Calculated properties

r²SCAN gives GdTiTeI5 in P1 a formation energy from the elements of -1.16 eV per atom. r2SCAN+rVV10 gives Ba2OS in R-3m a proportion of oxygen p states at the valence band edge of 24 %. the learned potential PET-OMat (on structures that it relaxed and DFT didn't) gives UTa4C5 in R-3m (ion: Cu, by: interstitial) an activation energy for interstitial copper hopping from a machine-learning force field of 0.90 eV and an Em (Cu_i, 3D, MLIP) of 1.96 eV. r2SCAN+rVV10 gives laurionite-type Ba(OH)Cl a theoretical density of 4.44 g/cm^3, an E_hull (compound itself excluded from the hull) of -32 meV per atom and a cohesive energy (E_coh) of 4.59 eV per atom.